DFT results

| crystal | case | functional | remark | result |
|---|---|---|---|---|
| Ga on Si's site near the interface of SiO2 on the polar faces of GaN | 1.3 Å into the amorphous SiO2 from interface 2, the N face, (000-1), of GaN against SiO2, at a site bonded to 1 N + 3 O | HSE06 hybrid DFT | one site in one model; this method missed its lab check | isotropic hyperfine coupling constant A_iso of the 17O nucleus with the most spin density, charge state 0 -66.8 MHz |
| Si_Al near the a-Al2O3/a-SiO2 interface | 5-coordinated site (all O) in amorphous Al2O3, 4.9 Å away from interface 2 | HSE06 hybrid DFT | one site in one model; this method missed its lab check | isotropic hyperfine coupling constant A_iso of the 17O nucleus with the most spin density, charge state +2 -48.0 MHz |
| In_Hf near the a-HfO2/a-InGa3Zn2O8 interface | 6-coordinated site (all O) in amorphous HfO2, 0.6 Å away from interface 2 | HSE06 hybrid DFT | one site in one model; this method missed its lab check | isotropic hyperfine coupling constant A_iso of the 17O nucleus with the most spin density, charge state 0 -64.9 MHz |
| O_i near the o-Hf0.5Zr0.5O2(100)/a-SiO2 interface | 4.8 Å from interface 1 in a-SiO2, bonded to 2 Si for q = 0 and to 2 Si for q = -2 | HSE06 hybrid DFT | one site in one model; the defect moves or rebonds away from this site; its depth differs with its charge; this method missed its lab check | isotropic hyperfine coupling constant A_iso of the 17O nucleus with the most spin density, charge state -1 -49.5 MHz |
| near-interface Ga vacancy with 3 added H in an amorphous SiO2/amorphous InGaZnO4 stack | at a depth of 2.6 Å in amorphous InGaZnO4 from interface 1 | HSE06 hybrid DFT | one site in one model; the passivant doesn't stay bonded at the defect; this method missed its lab check | isotropic hyperfine coupling constant A_iso of the 17O nucleus with the most spin density, charge state +6 -23.7 MHz |